{"compound": "C", "system": "sheet, +1.2% biaxial strain in its plane", "method": "DFT (PBEsol)", "workfunction [eV]": 4.4}
{"compound": "CdF3HMg", "space_group": "Cmcm, orthorhombic", "method": "SevenNet-0 (machine-learned potential)", "formation enthalpy [eV/atom]": -2.0}
{"compound": "InGaS2", "system": "sheet, on the lattice of InGaSe2", "method": "DFT (PBE)", "ionization potential [eV]": 6.1}
{"compound": "AlGa5N6", "space_group": "Cm, monoclinic", "system": "at 5 GPa", "method": "DFT (PBE)", "calculated energy band gap [eV]": 2.2}
{"compound": "As2Ba2Mn3O2", "space_group": "I4/mmm, tetragonal", "system": "on the lattice of Ba2Zn3As2O2", "method": "DFT (r2SCAN)", "magnetization M [μB per atom]": 1.4}
{"compound": "Al3Ga2In2P7", "space_group": "I-4m2, tetragonal", "method": "DFT (r2SCAN)", "directionally averaged hole effective mass (harmonic mean) [m_0]": 0.285}
{"compound": "Cl8Na2Zr3", "space_group": "R3m, rhombohedral", "method": "PET-MAD-S 1.6 (machine-learned potential)", "remark": "without LO-TO splitting", "highest optical phonon frequency at Γ [1/cm]": 296}
{"compound": "GeO4Si", "space_group": "I-4, tetragonal", "system": "+0.75% biaxial strain in the (001) plane", "method": "rigid-ion Morse (force field)", "remark": "doubtful", "ΔE vs. the undeformed cell [meV/atom]": 0.716, "⟨σ∥⟩ (tension positive) [GPa]": 0.794}